First-principles data

transition-state theory on HSE06-D3(BJ)//r2SCAN+rVV10 gives the etch step (*Si)3Si• + COF2(g) → (*Si)3SiF + COF(g) (the dangling bond taking F from COF2) on (111) surface of silicon with every outermost atom terminated by a single hydrogen atom (cell area 1.15 nm²) (remark: this method missed its lab check on barriers; a lower path may exist; semilocal DFT tends to lower or remove radicals' barriers) a log10 of the elementary-step rate per free surface site in s⁻¹ from the gas at p = 1 Torr and T = 25 °C of -17.1, a log10 of the elementary-step rate per free surface site in s⁻¹ from the gas at p = 1 Torr and T = 250 °C of -8.5, a log10 of the elementary-step rate per free surface site in s⁻¹ from the gas at p = 1 Torr and T = 600 °C of -3.7, a decadic logarithm of the barrier-crossing rate constant in s⁻¹ from the adsorbed state at 25 °C of -9.3 and a decadic logarithm of the barrier-crossing rate constant in s⁻¹ from the adsorbed state at 250 °C of 0.3.
transition-state theory on RPBE//r2SCAN+rVV10 predicts that the reaction GaCl3(g) + NH2* → NH(GaCl2)* + HCl(g) (exchange with a surface group; the two bonds swap partners) at a surface Ga atom on (0001) surface of GaN, hydrogen-terminated away from the reaction site (θ(H) = 3/4, H adsorbed on a neighbouring Ga atom, in-plane cell area 1.05 nm²) (remark: not checked against measurements; the products lie above the transition state; the surface rearranged as it relaxed) has a common logarithm of the barrier-crossing frequency per free site, in s⁻¹, from the gas at 1 Torr and 900 °C of 0.0, a common logarithm of the barrier-crossing frequency per free site, in s⁻¹, from the gas at 1 Torr and 1100 °C of 0.4, a log k (base 10, s⁻¹) referenced to the adsorbed state, T = 700 °C of 5.1, a log k (base 10, s⁻¹) referenced to the adsorbed state, T = 900 °C of 6.5 and a log k (base 10, s⁻¹) referenced to the adsorbed state, T = 1100 °C of 7.5.
transition-state theory on ωB97M-V//r2SCAN+rVV10 predicts that the reaction O-H* + HfCl4 → O-HfCl3* + HCl (first ligand exchange) on α-cristobalite SiO2(101) with 2.4 OSiMe3 and 2.4 OH per nm² (1.63 nm² supercell) (remark: r2SCAN+rVV10 missed its lab check on barriers; the products lie above the transition state) has a common logarithm of the barrier-crossing frequency per free site, in s⁻¹, from the gas at 1 Torr and 200 °C of 4.4, a common logarithm of the barrier-crossing frequency per free site, in s⁻¹, from the gas at 1 Torr and 300 °C of 3.7, a common logarithm of the barrier-crossing frequency per free site, in s⁻¹, from the gas at 1 Torr and 400 °C of 3.2, a log k (base 10, s⁻¹) referenced to the adsorbed state, T = 100 °C of 3.9, a log k (base 10, s⁻¹) referenced to the adsorbed state, T = 200 °C of 5.8 and a log k (base 10, s⁻¹) referenced to the adsorbed state, T = 300 °C of 7.0.
transition-state theory on rev-vdW-DF2//r2SCAN+rVV10 gives the reaction AlCl3(g) → AlCl2* + Cl* (dissociative adsorption; AlCl2 goes to the Si atom and Cl to the C atom) at an atom of a step's edge and a top atom bonded to it (bare Si and bare C) on otherwise H-covered 4H-SiC(000-1) with bilayer steps (2.62 nm² cell) (remark: r2SCAN+rVV10 missed its lab check on barriers) a common logarithm of the barrier-crossing frequency per free site, in s⁻¹, from the gas at 1 Torr and 1100 °C of 3.2, a common logarithm of the barrier-crossing frequency per free site, in s⁻¹, from the gas at 1 Torr and 1350 °C of 3.2, a common logarithm of the barrier-crossing frequency per free site, in s⁻¹, from the gas at 1 Torr and 1600 °C of 3.1, a log k (base 10, s⁻¹) referenced to the adsorbed state, T = 1100 °C of 4.0, a log k (base 10, s⁻¹) referenced to the adsorbed state, T = 1350 °C of 5.5 and a log k (base 10, s⁻¹) referenced to the adsorbed state, T = 1600 °C of 6.6.
transition-state theory on RPBE//r2SCAN+rVV10 gives the reaction SiH2Cl2(g) → SiHCl2* + H* (dissociative adsorption) at the two atoms of one dimer (bare Si and bare Si) on clean Si(001)-(2×1) surface with one Ga substituted just below the reaction site (2.36 nm² supercell) (remark: r2SCAN+rVV10 missed its lab check on barriers) a common logarithm of the barrier-crossing frequency per free site, in s⁻¹, from the gas at 1 Torr and 400 °C of -2.3, a common logarithm of the barrier-crossing frequency per free site, in s⁻¹, from the gas at 1 Torr and 600 °C of -1.4, a common logarithm of the barrier-crossing frequency per free site, in s⁻¹, from the gas at 1 Torr and 800 °C of -0.8 and a common logarithm of the barrier-crossing frequency per free site, in s⁻¹, from the gas at 1 Torr and 1000 °C of -0.4.
transition-state theory on RPBE//r2SCAN+rVV10 gives the reaction O-Sn(NMe2)3* + H2O → O-Sn(NMe2)2(OH)* + HNMe2 (co-reactant's ligand exchange; following O-H* + Sn(NMe2)4 → O-Sn(NMe2)3* + HNMe2; the grafted Sn is bonded to one O and one OH of the surface) on hydroxylated rutile-SnO<sub>2</sub>(110) carrying 4.7 terminal OH nm⁻² and 4.7 bridging OH nm⁻² (1.29 nm² supercell) (remark: r2SCAN+rVV10 missed its lab check on barriers; a barrierless path may exist; a lower path may exist; sensitive to the slab's thickness) a common logarithm of the barrier-crossing frequency per free site, in s⁻¹, from the gas at 1 Torr and 100 °C of -7.8, a common logarithm of the barrier-crossing frequency per free site, in s⁻¹, from the gas at 1 Torr and 200 °C of -5.7, a common logarithm of the barrier-crossing frequency per free site, in s⁻¹, from the gas at 1 Torr and 300 °C of -4.4, a common logarithm of the barrier-crossing frequency per free site, in s⁻¹, from the gas at 1 Torr and 400 °C of -3.4, a log k (base 10, s⁻¹) referenced to the adsorbed state, T = 100 °C of 1.2 and a log k (base 10, s⁻¹) referenced to the adsorbed state, T = 200 °C of 3.7.
transition-state theory on HSE06-D3(BJ)//r2SCAN+rVV10 predicts that the reaction Ge2H6(g) → GeH3* + GeH3* (dissociative adsorption; the two halves go to facing atoms of two dimer rows) at whichever two nearby dimer atoms give the lowest path (bare Si and bare Si) on clean Ge(001)-2x1, Si top layer (2.56 nm² supercell) (remark: r2SCAN+rVV10 missed its lab check on barriers; a state with two lone dangling bonds may have a lower, spin-polarized form) has a common logarithm of the barrier-crossing frequency per free site, in s⁻¹, from the gas at 1 Torr and 300 °C of 3.7, a common logarithm of the barrier-crossing frequency per free site, in s⁻¹, from the gas at 1 Torr and 400 °C of 3.4, a common logarithm of the barrier-crossing frequency per free site, in s⁻¹, from the gas at 1 Torr and 500 °C of 3.2, a log k (base 10, s⁻¹) referenced to the adsorbed state, T = 300 °C of 7.5, a log k (base 10, s⁻¹) referenced to the adsorbed state, T = 400 °C of 8.2 and a log k (base 10, s⁻¹) referenced to the adsorbed state, T = 500 °C of 8.8.
transition-state theory on HSE06-D3(BJ)//r2SCAN+rVV10 predicts that the etch step (*N)2SnF2 + H2O(g) → (*N)SnF2(OH) + *NH (H2O breaking the Sn-N back bond; once the site has reacted with 1 HF; Sn in place of the reacting Si atom; the site also has a dative bond to *NH2) on β-Si3N4(0001) with 6.0 NH2 and 6.0 NH per nm² (1.50 nm² cell) (remark: r2SCAN+rVV10 missed its lab check on barriers; a higher saddle may lie on the way) has a log10 of the elementary-step rate per free surface site in s⁻¹ from the gas at p = 1 Torr and T = 25 °C of -10.0, a log10 of the elementary-step rate per free surface site in s⁻¹ from the gas at p = 1 Torr and T = 250 °C of -5.1, a log10 of the elementary-step rate per free surface site in s⁻¹ from the gas at p = 1 Torr and T = 600 °C of -2.4, a decadic logarithm of the barrier-crossing rate constant in s⁻¹ from the adsorbed state at 25 °C of -8.9, a decadic logarithm of the barrier-crossing rate constant in s⁻¹ from the adsorbed state at 250 °C of -0.2 and a decadic logarithm of the barrier-crossing rate constant in s⁻¹ from the adsorbed state at 600 °C of 4.4.